Calculated properties

When ZnCd3Se4 (#215) is calculated with r²SCAN's bands fitted to HSE06's (with spin-orbit coupling), the electronic band gap used (HSE06 hybrid functional, spin-orbit effects included) is 1.56 eV. When Ga2HgO4 (#227) is calculated with DFT (r2SCAN), the λ (r2SCAN, electron doping of 0.05 e/atom) is 0.183, the logarithmic moment ω_log of the r2SCAN Eliashberg spectral function at a doping level of 0.05 e⁻/atom is 28.0 meV, the anisotropic T_c at a doping of 0.05 electrons per atom (r2SCAN) is 0.0 K and the r2SCAN superconducting transition temperature at a doping of 0.05 electrons per atom is 0.0 K. When RhPt3Bi8 (P2/m) is calculated with DFT-PBEsol, the room-temperature resistivity is 20 uOhm cm. We ran DFT (r2SCAN) on Cd6SbO8 (Fm-3m) and found that its cell volume per atom is 14 Å^3/atom. We ran HSE06, on the structure from r²SCAN+U on V2LiO5 (#31) and found that its electronic contribution to the dielectric constant is 4.11. When TiSb2 (I4/mcm) is calculated with the bands' velocities (r²SCAN, with PBEsol's spin-orbit correction), the plasma frequency (r2SCAN, with any SOC correction) is 1.57 eV. When In2Nb3TaC2 (#156) is calculated with DFT (r2SCAN), the principal plasma energy ratio ħω_p,mid/ħω_p,max is 1, the total solar absorptance of a smooth, flat surface is 48 %, the luminous transmittance in daylight (10 nm film) is 24 %, the −Re(ε)/Im(ε) at a wavelength of 633 nm is 0.00, the R(633 nm) is 46 % and the difference in %R between polarizations (λ = 633 nm) is 3 points. We ran Boltzmann equation in r²SCAN+rVV10 on CdSnGeAsP (P1) and found that its fractional contribution of intermode tunnelling to κ_ph at T = 300 K from the phonon Boltzmann equation in r2SCAN is 2.00 % and its mean fractional phonon linewidth ⟨Γ/ω⟩ at T = 300 K from vdW-corrected r²SCAN is 1.8 %.